Calculated properties

| compound | case | theory | remark | quadrupole coupling C_Q of ¹¹⁵In [MHz] | field-gradient asymmetry η |
|---|---|---|---|---|---|
| a-InGaZnO4 (cooling rate 270 K/ps) | In atom (bonded to 5 O; 3.48 Å from the defect) at interstitial H (charge -1; as H on metal; nearest metals Ga at 1.8 Å, Zn at 1.8 Å, Zn at 2.0 Å, Ga at 2.7 Å and In at 3.5 Å) | r2SCAN | such values missed their lab check, which had only other elements; a learned potential made the glass; usually not the lowest form at this charge | -190 | 0.58 |